a single W adatom on two layers of pseudomorphic Pt on Ir(111) was studied in transition-state theory on r2SCAN+rVV10 (remark: not checked against measurements; the added element's arrangement is assumed), where its rate per path of hopping in the easiest direction (25 °C) equals 6.1e+09 s⁻¹, its rate per path of hopping in the easiest direction (100 °C) equals 2.3e+10 s⁻¹ and its rate per path of hopping in the easiest direction (250 °C) equals 1e+11 s⁻¹.

Within transition-state theory on RPBE with PBEsol's prefactor, a single Rh adatom on Pd(111) (remark: the same calculation in r2SCAN+rVV10 missed its lab check on barriers; the slab's magnetism may be an artefact) is found to have a rate per path of hopping in the easiest direction (25 °C) of 6.1e+10 s⁻¹.

Within transition-state theory on RPBE with r2SCAN+rVV10's prefactor, an isolated aluminum adatom on the (111) surface of silver subjected to 1.5% tensile biaxial strain (remark: not checked against measurements; only a scale, as the barrier is under 3 kT) is found to have a rate per path of hopping in the easiest direction (25 °C) of 7.4e+11 s⁻¹, a rate per path of hopping in the easiest direction (100 °C) of 9.6e+11 s⁻¹, a rate per path of hopping in the easiest direction (250 °C) of 1.3e+12 s⁻¹ and a rate per path of hopping in the easiest direction (400 °C) of 1.5e+12 s⁻¹.

an individual F atom on the (10$\bar{1}$0) surface of Ru was studied in transition-state theory on r2SCAN+rVV10 with PBEsol's prefactor (remark: this method missed its lab check on barriers; the slab's magnetism may be an artefact; only a scale, as the barrier is under 3 kT), where its rate per path of hopping in the easiest direction (400 °C) equals 4e+11 s⁻¹.

Within transition-state theory on r2SCAN+rVV10, a single Mn adatom on Cu(111) under 3% of biaxial compression (remark: not checked against measurements; only a scale, as the barrier is under 3 kT) is found to have a rate per path of hopping in the easiest direction (25 °C) of 6.3e+11 s⁻¹, a rate per path of hopping in the easiest direction (100 °C) of 7.5e+11 s⁻¹, a rate per path of hopping in the easiest direction (250 °C) of 9.2e+11 s⁻¹ and a rate per path of hopping in the easiest direction (400 °C) of 1e+12 s⁻¹.

Within transition-state theory on r2SCAN+rVV10 with PBEsol's prefactor, the Mo monomer on Ta(110) with a quarter of the first-layer atoms replaced by Mn (remark: not checked against measurements; the clean slab's structure differs between functionals; the added element's arrangement is assumed) is found to have a rate per path of hopping in the easiest direction (25 °C) of 5.8e-10 s⁻¹, a rate per path of hopping in the easiest direction (100 °C) of 1.4e-05 s⁻¹, a rate per path of hopping in the easiest direction (250 °C) of 1.4 s⁻¹ and a rate per path of hopping in the easiest direction (400 °C) of 850 s⁻¹.

Within transition-state theory on r2SCAN+rVV10, a single Y adatom on Pt(111) (remark: this method missed its lab check on barriers; the program warned about an electronic state) is found to have a rate per path of hopping in the easiest direction (25 °C) of 7.1e+09 s⁻¹, a rate per path of hopping in the easiest direction (100 °C) of 2.2e+10 s⁻¹ and a rate per path of hopping in the easiest direction (250 °C) of 8e+10 s⁻¹.

Within transition-state theory on HSE06//r2SCAN+rVV10 with r2SCAN+rVV10's prefactor, a single F adatom supported on a WS$_2$ monolayer sheet (remark: the same calculation in r2SCAN+rVV10 missed its lab check on barriers) is found to have a rate per path of hopping in the easiest direction (25 °C) of 75 s⁻¹, a rate per path of hopping in the easiest direction (100 °C) of 11000 s⁻¹, a rate per path of hopping in the easiest direction (250 °C) of 3.3e+06 s⁻¹ and a rate per path of hopping in the easiest direction (400 °C) of 7.9e+07 s⁻¹.